First-principles data

With HSE06, we obtain for 1T-HfS$_2$ (monolayer, free-standing), defect: Sn adatom (remark: such sites, shapes and spins missed their lab check) a Sn height above the top atomic layer in charge state -1 of 1.66 Å, a Bader (QTAIM) charge of the Sn atom, q = -1 of 1.06 e, a spin magnetic moment per supercell, charge state -2 of 2 Bohr magnetons, a nearest-neighbour Sn–S distance in charge state -2 of 2.66 Å, a Sn height above the top atomic layer in charge state -2 of 1.59 Å and a Bader (QTAIM) charge of the Sn atom, q = -2 of 0.86 e.